Simulation summary

With PBEsol, we obtain for W2MoO9 (space group P4/mmm) (at 4 GPa) a cell volume per atom of 13.5 A^3/atom.
With PBEsol, we obtain for SnPb$_{3}$SSe$_{2}$Te (space group Pmm2) a cell volume per atom of 28.4 A^3/atom.
Calculations on WTiO$_{4}$ (space group P2$_{1}$/c) with PBE yield a cell volume per atom of 11.2 A^3/atom.
With SevenNet-l3i5 (machine-learned potential), we obtain for Ba2RuNbO6 (space group P4/mmm) a cell volume per atom of 13.9 A^3/atom.
With MACE-MPA-0 (machine-learned potential), we obtain for HfTa$_{8}$AlC$_{6}$ (space group P$\bar{6}$m2) a cell volume per atom of 13.1 A^3/atom.
Calculations on HfPtSi$_{2}$ (space group Pmn2$_{1}$) with rVV10 yield a cell volume per atom of 15.9 A^3/atom.
With PBEsol, we obtain for GeSi2 (space group P3m1) (-1% uniaxial strain along [0001]) a cell volume per atom of 20.9 A^3/atom.
Calculations on NbWTa$_{2}$Ge$_{8}$ (space group Pmmm) with AM05 yield a cell volume per atom of 15.7 A^3/atom.
With rigid-ion Morse (force field), we obtain for Ni$_{4}$SiGeO$_{8}$ (space group F$\bar{4}$3m) (-1.5% biaxial strain in the (001) plane) a cell volume per atom of 9.7 A^3/atom.
Calculations on YSc$_{2}$InP$_{4}$ (space group I4/mmm) with PET-MAD-S 1.6 (machine-learned potential) yield a cell volume per atom of 20.6 A^3/atom.
Calculations on In2Ga3N5 (space group R3m) with GFN1-xTB (tight binding) yield a cell volume per atom of 14.5 A^3/atom.
Calculations on Na3Cu5O4 (space group Cm) with PET-OMat-S+D3(BJ) (machine-learned potential) yield a cell volume per atom of 13.5 A^3/atom.